First-principles data

Calculations on a Heᵢ center in MgGaAlO₄ in Imma, No. 74 with DFT (r2SCAN) yield a binding energy (BE) of one additional He atom of -1.28 eV, a V(host + one He atom) − V(host) of 2.8 Å^3 and a change in total magnetization of the cell upon insertion of one He atom of 0.00 Bohr magnetons.
With DFT (r2SCAN), we obtain for a Heᵢ center in Ni₂Si₃P₃ in R3̄, No. 148 a binding energy (BE) of one additional He atom of -0.19 eV, a V(host + one He atom) − V(host) of 1.1 Å^3 and a change in total magnetization of the cell upon insertion of one He atom of 0.00 Bohr magnetons.
With DFT (r2SCAN), we obtain for interstitial He in ScCu4P2 in P42/mnm (remark: in a cell of 28 atoms) a binding energy (BE) of one additional He atom of -2.80 eV and a V(host + one He atom) − V(host) of 6.6 Å^3.
With DFT-PBEsol, we obtain for interstitial He in CaSc2O4 in Fd-3m a binding energy (BE) of one additional He atom of -0.79 eV, a V(host + one He atom) − V(host) of 2.5 Å^3 and a change in total magnetization of the cell upon insertion of one He atom of 0.00 Bohr magnetons.